First-principles data

RPBE//r²SCAN+rVV10 run on bare Ge(111), with adatoms and rest atoms (2×2), etch step CH2F2(g) → CH2F (on 1 Ge) + F (on 1 Ge) (CH2F2 breaking its C-F bond), simulation cell of 1.66 nm² (remark: not checked against measurements) finished: initial-state adsorption energy E_ad (negative for binding) = 0.09 eV, energy of the product state with respect to the non-interacting reactants = -0.90 eV
HSE06-D3(BJ)//r²SCAN+rVV10 run on α-cristobalite SiO2(101) with 4.9 single silanols per nm², reaction O-WF5* + BH3 → O-WHF4* + BH2F (ligand swap with a co-reactant; following O-H* + WF6 → O-WF5* + HF; the grafted W is bonded to one O of the surface), 1.63 nm² cell (remark: not checked against measurements) finished: pre-reaction adsorption energy, negative when bound = -0.96 eV, energy change on going from the separated reactants to the separated products = 0.10 eV, overall reaction energy at the best site found, separated reactants to separated products = 0.11 eV, ΔE_rxn from the separated reactants to the adsorbed products, prior to desorption = -0.42 eV, E_des of the gaseous product = 0.52 eV
r²SCAN+rVV10 run on clean silicon (001) surface with a 2×1 reconstruction, reaction PH2C(CH3)3(g) → PHC(CH3)3* + H* (dissociative adsorption) at facing atoms of two dimer rows (bare Si and bare Si), A = 2.36 nm² per surface cell (remark: not checked against measurements) finished: pre-reaction adsorption energy, negative when bound = -1.82 eV